Calculated properties

crystal & space group & functional & result \\
\hline
Pd6Au5Ga & Immm, No. 71 & r2SCAN & Pd 4d electron count per atom (filled states) 9.4; centre of gravity of the occupied Pd 4d states with respect to the Fermi energy -2.37 eV; Au 5d electron count per atom (filled states) 9.7; centre of gravity of the occupied Au 5d states with respect to the Fermi energy -3.89 eV; Ga 4s electron count per atom (filled states) 1.2; centre of gravity of the occupied Ga 4s states with respect to the Fermi energy -6.94 eV \\
Hg2CdO2(SO4) & P-1, No. 2 & r2SCAN shifted to the HSE06 gap & threshold energy for direct absorption of 1 per micrometer 4.18 eV; calculated absorption edge offset above Eg 1.08 eV; threshold energy for direct absorption of 10 per micrometer 5.25 eV; direct optical absorption coefficient α at λ = 589 nm 0.00 per μm; ideal solar cell efficiency for a 0.5 μm thick absorber with direct absorption only 0.2 % \\